{"compound": "monoclinic Cd3BeSe2Te2", "space_group": "C2", "method": "HISS", "remark": "doubtful: it includes the strain energy of another functional's geometry", "alloy formation enthalpy from the I-42d parent compounds Be2SeTe and Cd2SeTe [meV atom⁻¹]": 22.22}